Computed values

We ran r2SCAN on HSE06 geometries on the O–P complex (O_N–P_Si) in β-Si3N4 (charge +1, spin 1/2, on the N site with 3 Si at a mean 1.73 Å, about Cs symmetry, nucleus: N with 1 P at 1.66 Å and 2 Si at 1.78 to 1.79 Å, 1.66 Å from the atom with the most spin, mean of 2 alike) (remark: this charge is never the stable one; in a test radical the isotropic part was over 25% off the all-electron value) and found that its ¹⁴N isotropic hyperfine coupling constant is 20.0 MHz and its b(¹⁴N) in A∥ = a + 2b is 5.63 MHz.
We ran r2SCAN on HSE06 geometries on substitutional Ge on the N site in 2H-AlN (charge +2, spin 3/2, about C3v symmetry, nucleus: N with 4 Al at 1.84 to 1.91 Å, 3.17 Å from the atom with the most spin, mean of 6 alike) (remark: in a test radical the isotropic part was over 25% off the all-electron value) and found that its ¹⁴N isotropic hyperfine coupling constant is 4.08 MHz and its b(¹⁴N) in A∥ = a + 2b is 1.34 MHz.
We ran DD-PBE0 on HSE06 geometries on substitutional Cr on the Ga site in alpha-GaN (charge 0, spin 3/2, about C1 symmetry, nucleus: N with 3 Ga at 1.95 Å and 1 Cr at 1.96 Å, 1.96 Å from the atom with the most spin) and found that its ¹⁴N isotropic hyperfine coupling constant is -3.77 MHz, its b(¹⁴N) in A∥ = a + 2b is -0.74 MHz, its ¹⁴N NQCC is -0.30 MHz and its net spin within the atom's Voronoi cell is 0.002 electrons.
When substitutional Cu on the Si site in sinoite (Si2N2O) (charge -1, spin 1, about C1 symmetry, nucleus: N with 2 Si at 1.69 Å and 1 Cu at 1.89 Å, 1.89 Å from the atom with the most spin) is calculated with DD-PBE0 on HSE06 geometries, the ¹⁴N isotropic hyperfine coupling constant is 23.4 MHz, the b(¹⁴N) in A∥ = a + 2b is 6.51 MHz, the ¹⁴N NQCC is -2.21 MHz and the net spin within the atom's Voronoi cell is 0.309 electrons.
We ran DD-PBE0 on HSE06 geometries on O on N's site in h-BN in P63/mmc (at the measured lattice, charge 0, spin 1/2, about Cs symmetry, nucleus: N with 3 B at 1.44 to 1.45 Å, 3.7 Å from the atom with the most spin) and found that its ¹⁴N isotropic hyperfine coupling constant is 0.52 MHz, its b(¹⁴N) in A∥ = a + 2b is 0.09 MHz, its ¹⁴N NQCC is -0.13 MHz and its net spin within the atom's Voronoi cell is 0.001 electrons.